DFT results

compound, symmetry, theory, remark, formation energy [eV/atom]
trigonal Sn3Pb3Si2, P3m1, LDA, -, 0.23
cubic Ba4Cu, Pm-3m, PBEsol, -, 0.05
rhombohedral ZnCP2, R-3m, RPA@r²SCAN, -, 0.59
monoclinic Hf3ZrGe4, Cm, PBEsol, -, -0.76
Ge2TeSe3, P-3m1, HSE06, doubtful: it includes the strain energy of another functional's geometry, 0.07
cubic Cs2ZnGeCl6, Fm-3m, r2SCAN, doubtful: the cell's symmetry or starting geometry may have kept it from a lower structure, -1.62
cubic MnRhPtGa, F-43m, PET-OMat-S (machine-learned potential), -, -0.52
TaNb2Au6In3, Cmmm, optB88-vdW, doubtful: it includes the strain energy of another functional's geometry, -0.10
ZnSnN2, R3m, MS2, doubtful: it includes the strain energy of another functional's geometry, 0.13
orthorhombic MgRuO4, Pnc2, revTPSS, doubtful: it includes the strain energy of another functional's geometry, -1.37
monoclinic Ga4SiGe3Te4, Cm, PET-OMAD-S (machine-learned potential), doubtful: it includes the strain energy of another functional's geometry, -0.20
monoclinic Ti3Se2S4, C2/m, HSE06+D3(BJ), -, -1.49
cubic Rh2CuGa, Fm-3m, mBEEF, -, -0.43
tetragonal NiAuIn4, P4/mmm, SevenNet-0 (machine-learned potential), -, -0.20
monoclinic MgCdHgZnTe4, Pm, PBEsol, -, -0.43
MgCoB, P4/nmm, MS-PBEl, doubtful: it includes the strain energy of another functional's geometry, -0.17
SnGeSTe, Pmn21, r2SCAN, doubtful: it includes the strain energy of another functional's geometry, -0.25
Ca3Cd6BiSb2, C2/m, PBEsol, -, -0.41
tetragonal LaCo2GeP, I4mm, MACE-MPA-0 (machine-learned potential), -, -0.82
orthorhombic HfTaNi4Si4, Cmmm, HSE06, -, -0.68
Cr3N2, R-3m, HSE06, -, 0.18
orthorhombic Cu2Ti4SbP5, Fmm2, r2SCAN, -, -0.59
CaRhO6I, P312, SevenNet-0 (machine-learned potential), -, -1.20
orthorhombic La3TaO7, C222_1, r2SCAN, -, -3.64